DFT results

[HSE] La2NiAl4Ge2 (I4/mmm, No. 139), (100) slab, t_film = 8.5 Å (remark: doubtful: it includes the strain energy of another functional's geometry): surface energy = 1.1 J/m²
[r²SCAN+SOC] La2O (P4/mmm, No. 123), (110) slab, t_film = 10.2 Å: work function = 2.5 eV
[GGA-PBEsol] Ba2MgAu (R3m): lowest optical phonon at the zone centre (negative if imaginary) = 47.42 cm⁻¹
[GGA-PBEsol] MgZn7O8 (C2), neutral Zn vacancy (site 3 of 4), 32-atom cell (remark: doubtful: the moment doesn't fit the electron count, so bands are partly filled on this k-mesh): theoretical widest gap near the Fermi level = 1.114 eV, theoretical gap between filled and empty levels = 0.000 eV
[HSE12s] Hf3Nb3TiC7 (Cm, No. 8), V_Hf^0 defect (site 3 of 3), 42-site supercell: density of states within about 0.4 eV of the Fermi level = 0.198 states/eV per atom
[PET-MAD-S 1.6 (machine-learned potential)] Zr3Rh2AuAl3 (P-62m, No. 189), (10-10) slab, t_film = 18.8 Å: surface energy = 2.1 J/m²
[GGA-PBEsol] rutile-type silica, Na_Si defect, site fraction 1/16: substitution energy = 10.9 eV
[LDA] Ru2CoAl3 (Fmmm, No. 69), Ga_Al defect (next to 2 Co and 6 Ru), site fraction 1/12 (remark: doubtful: it includes the strain energy of another functional's geometry): substitution energy = 0.7 eV
[SevenNet-0 (machine-learned potential)] Cs4IrSO3 (Cm): bulk modulus = 19 GPa
[AM05] Li2BaSiSSe3 (Cm, No. 8), Sb_Se defect (site 1 of 2), site fraction 1/12 (remark: doubtful: it includes the strain energy of another functional's geometry): substitution energy = 2.9 eV
[HSE] Pd3Au3Ag3In4Sn2 (R3, No. 146) (remark: doubtful: the cell and its end members may not have kept one structure): energy of mixing from PdAuAgSn2 and PdAuAgIn2 in the P3m1 structure = -20.61 meV/atom
[r²SCAN] HfRh3B (Pm-3m, No. 221), V_Rh^0 defect, 35-site supercell: mean outward shift of the defect site's first shell of neighbours = -1.175 Å, largest shift of a host atom = 1.175 Å
[GGA-PBEsol] BaSrBiF2 (I4mm, No. 107), (100) slab, t_film = 6.2 Å: theoretical band gap = 0.0 eV
[GGA-PBEsol] CrB-type yttrium monosilicide, Zr_Y defect, site fraction 1/16: substitution energy = 0.2 eV
[HSE06+D3(BJ)] AgNCO (P21/m, No. 11), As_N defect, site fraction 1/8: theoretical widest gap near the Fermi level = 3.713 eV, theoretical gap between filled and empty levels = 3.713 eV
[HSE] Hf3TiO8 (Pm, No. 6), N_O defect (site 4 of 8), site fraction 1/32: lattice constant a = 5.530 Å, lattice constant b = 3.298 Å, lattice constant c = 6.397 Å, mean distance from the doped site to its 14 nearest neighbours = 2.508 Å, change in volume per atom = 0.297 %
[GGA-PBEsol] Ga5As2Sb3 (Cm, No. 8), V_As^0 defect (site 1 of 2), 30-atom simulation cell, with respect to the elemental phases (remark: doubtful: a label or description may not fit the structure that was computed): defect formation energy = 2.7 eV
[HSE12s] Ta2MoGe2Si4 (C2, No. 5), V_Si^0 defect (next to 3 Mo, 5 Si and 2 Ta), 27-site supercell: density of states within about 0.4 eV of the Fermi level = 0.272 states/eV per atom
[HSE] HfZrCS (P-6m2, No. 187), N_C defect, site fraction 1/8: density of states within about 0.4 eV of the Fermi level = 0.206 states/eV per atom
[HSE06+D3(BJ)] Sr2TeBr2 (R-3m, No. 166), H_i^0 defect, 35-site supercell: theoretical gap between filled and empty levels = 1.818 eV, net spin moment of the cell = 1 μB, largest spin moment on one atom = 0.279 μB
[HSE] CoPtNi3Al3 (P4mm, No. 99), (110) slab, t_film = 6.0 Å: work function = 4.9 eV
[LDA] Ca3Ni6Cu2Al (C2/m, No. 12), V_Ca^0 defect (16-fold site), 36-site supercell: density of states within about 0.4 eV of the Fermi level = 0.707 states/eV per atom
[r²SCAN] Sc3Cu2Al (P4/mmm, No. 123), (101) slab, t_film = 9.2 Å: theoretical band gap = 0.0 eV
[GGA-PBEsol] YbFe2 (P63/mmc, No. 194), (10-10) slab, t_film = 4.3 Å (remark: doubtful): net moment = 1.6 μB per atom
[LDA] NbOCl2Br (C2, No. 5), V_Nb^0 defect, 30-site supercell: theoretical gap between filled and empty levels = 0.401 eV
[r²SCAN+SOC] Sc4C2SbP (P-6m2, No. 187), Bi_Sb defect, site fraction 1/4: density of states within about 0.4 eV of the Fermi level = 0.216 states/eV per atom
[mBEEF] Sr3InO (P63/mmc), (11-20) surface, 10.9 Å film: density of states within about 0.2 eV of the Fermi level = 0.802 states/eV per atom
[SOGGA] Mg2RuIrZn2 (Pm, No. 6): theoretical band gap = 0.0 eV
[r²SCAN+D3(BJ)] BaSrPt (P3m1), (11-20) surface, 4.4 Å film: surface energy = 0.6 J/m²
[vdW-DF] Ca4PAsBr2 (P2/m, No. 10), V_Ca^0 defect (next to 1 As, 3 Br and 2 P), 32-site supercell: net spin moment of the cell = 2 μB, largest spin moment on one atom = 0.417 μB
[HISS] chalcopyrite magnesium silicon phosphide (I-42d, No. 122), Mo_Mg defect, x_Mo = 25% (remark: doubtful): theoretical widest gap near the Fermi level = 0.949 eV [expt.: undoped MgSiP2 (chalcopyrite, I-42d): band gap = 2.03 eV]
[HSE] Na3Ca2TaO6 (Fddd), S substituting for O (site 1 of 2), 1 in 12: substitution energy = 3.1 eV